orthorhombic Co4Hf2ScSi4 (space group Immm) by r2SCAN (remark: metallic, and in good metals electrons carry most of the heat) => bulk over shear modulus 1.52, longitudinal sound speed 6.36 km/s, transverse sound speed 3.76 km/s, mean sound speed 4.17 km/s, Debye temperature 517 K, minimum lattice thermal conductivity 1.3 W/(m K)
monoclinic MoLaO4Br (space group Pc) by r2SCAN => bulk over shear modulus 2.29, longitudinal sound speed 4.54 km/s, transverse sound speed 2.38 km/s, mean sound speed 2.67 km/s, Debye temperature 310 K, minimum lattice thermal conductivity 0.79 W/(m K)
orthorhombic Bi2InLiCs2 (space group Ibam) by r2SCAN+rVV10 => bulk over shear modulus 2.12, longitudinal sound speed 2.18 km/s, transverse sound speed 1.17 km/s, mean sound speed 1.31 km/s, Debye temperature 116 K, minimum lattice thermal conductivity 0.22 W/(m K)
tetragonal Ga3Ir4Mg (space group P4/mmm) by r2SCAN (remark: metallic, and in good metals electrons carry most of the heat) => bulk over shear modulus 2.07, longitudinal sound speed 5.00 km/s, transverse sound speed 2.71 km/s, mean sound speed 3.03 km/s, Debye temperature 375 K, minimum lattice thermal conductivity 1.0 W/(m K)
tetragonal Pd5MgYP2 (space group P4/mmm) by r2SCAN (remark: metallic, and in good metals electrons carry most of the heat) => bulk over shear modulus 2.49, longitudinal sound speed 5.19 km/s, transverse sound speed 2.65 km/s, mean sound speed 2.97 km/s, Debye temperature 353 K, minimum lattice thermal conductivity 0.93 W/(m K)
hexagonal Ga3Sc5Y (space group P6_3/mcm) by r2SCAN (remark: metallic, and in good metals electrons carry most of the heat) => bulk over shear modulus 1.65, longitudinal sound speed 5.37 km/s, transverse sound speed 3.11 km/s, mean sound speed 3.45 km/s, Debye temperature 371 K, minimum lattice thermal conductivity 0.84 W/(m K)
tetragonal AgMnBaP (space group P4/nmm) by r2SCAN (remark: metallic, and in good metals electrons carry most of the heat) => bulk over shear modulus 1.92, longitudinal sound speed 3.65 km/s, transverse sound speed 2.02 km/s, mean sound speed 2.25 km/s, Debye temperature 233 K, minimum lattice thermal conductivity 0.52 W/(m K)
orthorhombic Zn5Rh6Si (space group Immm) by r2SCAN (remark: metallic, and in good metals electrons carry most of the heat) => bulk over shear modulus 2.28, longitudinal sound speed 5.63 km/s, transverse sound speed 2.97 km/s, mean sound speed 3.32 km/s, Debye temperature 419 K, minimum lattice thermal conductivity 1.2 W/(m K)
YCoIr2Ga4 (space group R-3m) by r2SCAN (remark: metallic, and in good metals electrons carry most of the heat) => bulk over shear modulus 2.50, longitudinal sound speed 4.40 km/s, transverse sound speed 2.25 km/s, mean sound speed 2.52 km/s, Debye temperature 298 K, minimum lattice thermal conductivity 0.78 W/(m K)
C11H12O5S (space group P-1) by r2SCAN+rVV10 => bulk over shear modulus 2.57, longitudinal sound speed 3.78 km/s, transverse sound speed 1.91 km/s, mean sound speed 2.14 km/s, Debye temperature 304 K, minimum lattice thermal conductivity 0.96 W/(m K)
cubic AlCo28 (space group I-43m) by r2SCAN (remark: metallic, and in good metals electrons carry most of the heat) => bulk over shear modulus 3.14, longitudinal sound speed 5.92 km/s, transverse sound speed 2.80 km/s, mean sound speed 3.15 km/s, Debye temperature 423 K, minimum lattice thermal conductivity 1.3 W/(m K)
cubic Cu4PtSc (space group F-43m) by r2SCAN (remark: metallic, and in good metals electrons carry most of the heat) => bulk over shear modulus 2.78, longitudinal sound speed 4.83 km/s, transverse sound speed 2.38 km/s, mean sound speed 2.68 km/s, Debye temperature 336 K, minimum lattice thermal conductivity 0.95 W/(m K)
orthorhombic Au2Mg10Ba (space group Fmmm) by r2SCAN (remark: metallic, and in good metals electrons carry most of the heat) => bulk over shear modulus 2.48, longitudinal sound speed 3.93 km/s, transverse sound speed 2.01 km/s, mean sound speed 2.25 km/s, Debye temperature 235 K, minimum lattice thermal conductivity 0.54 W/(m K)
triclinic C9H7FeO4 (space group P-1) by r2SCAN+rVV10 => bulk over shear modulus 1.98, longitudinal sound speed 3.77 km/s, transverse sound speed 2.07 km/s, mean sound speed 2.31 km/s, Debye temperature 322 K, minimum lattice thermal conductivity 0.97 W/(m K)
monoclinic Cs2KCoC6N6 (space group P2_1/c) by r2SCAN => bulk over shear modulus 2.91, longitudinal sound speed 3.17 km/s, transverse sound speed 1.54 km/s, mean sound speed 1.73 km/s, Debye temperature 185 K, minimum lattice thermal conductivity 0.45 W/(m K)
orthorhombic Au2Pd3Sc (space group Cmmm) by r2SCAN (remark: metallic, and in good metals electrons carry most of the heat) => bulk over shear modulus 2.80, longitudinal sound speed 4.27 km/s, transverse sound speed 2.10 km/s, mean sound speed 2.36 km/s, Debye temperature 277 K, minimum lattice thermal conductivity 0.73 W/(m K)